Within hybrid DFT (HSE06), a P_N center (site 2 of 4) in Ca4TiN4 (P-1) (1/16 substitution) is found to have a calculated largest gap near E_F of 2.306 eV and a calculated energy gap between occupied and unoccupied states of 2.306 eV.
A Pd_Ir center (next to 4 In and 8 Ir) in ordered Ir3In0.5Al0.5 (P4/mmm) (1/24 substitution) was studied in MACE-MPA-0 (machine-learned potential), where its energy of substitution equals -0.73 eV.
A Bi_Zr center in ZrWMo2S8 (P3m1) (1/4 substitution) was studied in hybrid DFT (HSE06) (remark: doubtful: it includes the strain energy of another functional's geometry), where its energy of substitution equals 6.15 eV.
MgY6Ru5(001) (Immm) (14.4 Å thin film) was studied in DFT (r2SCAN), where its vacuum work function equals 3.51 eV.
SrCaNb2O6(100) (I-42m) (8.4 Å thin film) was studied in HSE12s, where its calculated band gap equals 0.00 eV.
Within hybrid DFT (HSE06), Ni4TiSi3 (Cmm2) is found to have a calculated band gap of 0.00 eV.
Within DFT (r2SCAN), Ga3PAs2 (C2/m) is found to have a b lattice parameter of 11.25 Å, a unit cell dimension c of 3.690 Å, a density ρ of 5.932 g/cm³, a mean NN distance of 2.589 Å and a mean Ga–neighbor distance (6 nearest neighbors) of 2.632 Å.
Within DFT (r2SCAN), the (010) surface of Ti3VC2N2 (C2/m) (6.0 Å film) is found to have a mean NN distance of 1.990 Å, a film thickness (nucleus to nucleus) of 4.559 Å and a minimum interatomic distance of 1.922 Å.
Within DFT-PBEsol, Mn substituting for Nb in Nb2GaC MAX phase (P63/mmc) (1 in 16) is found to have a unit cell dimension a of 3.110 Å, a unit cell dimension c of 13.36 Å, an average distance from the dopant site to its 3 nearest neighbors of 2.036 Å and a ΔV_atom/V_atom of -1.367 %.
CdSbSe2I (C2/m) was studied in r²SCAN+SOC, where its harmonic average of the effective mass of holes over crystal directions equals 0.788 m₀.
TiAl3-type VPt3 was studied in DFT (r2SCAN), where its average DOS within approximately ±0.4 eV of the Fermi level equals 0.849 states/eV per atom, its spin polarisation of the electronic states near the Fermi level equals 35.91 % and its largest atomic spin magnetic moment equals 1.310 Bohr magnetons. In experiments on VPt3 (phase not stated), the ordered moment is 1 μB (for V, 1.7 K, atomically ordered).
Within MS0, the (10-10) surface of Bi2SbTe (R-3m) (8.0 Å film) is found to have a vacuum work function of 4.39 eV.
Within r²SCAN+rVV10, a sheet of Mn2GeI6 (P-31m) (1 layer) (remark: not the ground state) is found to have a net magnetization of 1.11 Bohr magnetons per atom.
Within DFT (r2SCAN), a Fe_Al center (next to 8 Al and 4 W) in W4PtCuAl10 (I4/mmm) (dopant: Fe, 10%) is found to have a unit cell dimension a of 5.376 Å, a unit cell dimension c of 16.26 Å, an average distance from the dopant site to its 12 nearest neighbors of 2.758 Å and a ΔV_atom/V_atom of -0.766 %.
Within DFT (r2SCAN), a Ga_Sn center (site 3 of 4) in MgLa2Sn9 (P4/mmm) (1/18 substitution) is found to have a unit cell dimension a of 4.760 Å, a unit cell dimension c of 14.12 Å, an average distance from the dopant site to its 12 nearest neighbors of 3.365 Å and a ΔV_atom/V_atom of -1.027 %.
NaCl-type ThGe was studied in DFT (r2SCAN), where its average DOS within approximately ±0.4 eV of the Fermi level equals 0.315 states/eV per atom.
A neutral Sc_Ir center in Sc2IrCu (Fm-3m) (32 atoms per supercell) was studied in DFT (r2SCAN), where its average DOS within approximately ±0.4 eV of the Fermi level equals 0.573 states/eV per atom.
Within DFT (r2SCAN), a Br_S center (site 1 of 2) in Pt2S2SeTe (P2_1/m) (1/8 substitution) is found to have a calculated energy gap between occupied and unoccupied states of 0.000 eV.
A neutral Ga vacancy (site 4 of 8) in Ga8P2As3Sb3 (Pm) (32-atom cell, from the pure elements) was studied in PET-OMAD-S (machine-learned potential), where its formation enthalpy equals 2.51 eV.
Within optB86b-vdW+U+SOC, Mg3Gd(110) (Fm-3m) (7.7 Å thin film) (remark: not the ground state) is found to have a vacuum work function of 3.77 eV.
Within DFT-PBEsol, SrCaYAgSe4 (P2/m) is found to have a longitudinal wave velocity of the polycrystalline aggregate of 4.212 km s⁻¹, a polycrystalline shear wave velocity of 2.246 km s⁻¹ and an elastic-constant Debye temperature T_D of 254.3 K.
η-uranium trioxide(100) (5.2 Å thin film) was studied in PBEsol+U, where its E_vac − E_VBM equals 7.63 eV.
A neutral V_Zn center in Hf2ZnC (P2_1/m) (32 atoms per supercell) was studied in hybrid DFT (HSE06), where its average DOS within approximately ±0.4 eV of the Fermi level equals 0.332 states/eV per atom.
Ag3Au5Sn8 (C2/m) was studied in SevenNet-l3i5 (machine-learned potential), where its G_VRH equals 14.09 GPa, its isotropic Young's modulus in the Voigt–Reuss–Hill (VRH) scheme equals 39.43 GPa, its highest phonon frequency at q = 0 for the cell used in the calculation equals 142.1 1/cm, its enthalpy of mixing ΔH_mix from the P63/mmc end members AuSn and AgSn equals -10.07 meV per atom, its Poisson's ratio ν_H in the Hill approximation equals 0.400 and its longitudinal wave velocity of the polycrystalline aggregate equals 2.925 km s⁻¹.